Q: What does r²SCAN+U+rVV10 give for Br5CuRbTl2 (I4cm)?
A: The electric field gradient (EFG) V_zz at rubidium nuclei is -0.31 ×10²¹ V/m², the EFG asymmetry parameter η at the Rb site is 0.14, the Rb NQCC (absolute value) is 1.00 MHz, the highest Rb NQR frequency is 0.503 MHz, the electric field gradient (EFG) V_zz at thallium nuclei is -7.28 ×10²¹ V/m² and the EFG asymmetry parameter η at the Tl site is 0.56.

Q: What does r²SCAN give for NbRu3Ti2 (P4/mmm)?
A: The electric field gradient (EFG) V_zz at titanium nuclei is -0.51 ×10²¹ V/m², the EFG asymmetry parameter η at the Ti site is 0.00, the Ti NQCC (absolute value) is 3.04 MHz, the highest Ti NQR frequency is 0.651 MHz, the electric field gradient (EFG) V_zz at niobium nuclei is 1.76 ×10²¹ V/m² and the EFG asymmetry parameter η at the Nb site is 0.00.